DFT results

At the r2SCAN level, the (213) surface of EuAgF4 (space group I41/amd) shows a surface energy of 0.52 J m⁻². At the r2SCAN level, hexagonal Ti4GeN3 (space group P63/mmc) shows a volume of 11.1 A^3/atom.